* CuSeO4·H2O (P-1, #2): r2SCAN+rVV10 bulk modulus B0 45 GPa
* Na2LiRu2P2 (I4/mmm, #139): r2SCAN bulk modulus B0 41 GPa
* Ti2CoGa8 (P4/mmm, #123): r2SCAN bulk modulus B0 115 GPa
* CoSiSe (P21/c): r2SCAN bulk modulus B0 135 GPa
* YbZrO3 (R-3, #148): r2SCAN bulk modulus B0 147 GPa
* ZnPdF6 (R-3): r2SCAN bulk modulus B0 42 GPa
* PbCrO3 (R-3, #148): r2SCAN+rVV10 bulk modulus B0 51 GPa [lab value: PbCrO3 (cubic perovskite, low-pressure phase, Pm-3m): bulk modulus = 59 GPa (298 K, equation-of-state fit with pressure derivative fixed at 4, high-pressure XRD)]
* ScIn (P4/mmm, #123): r2SCAN bulk modulus B0 72 GPa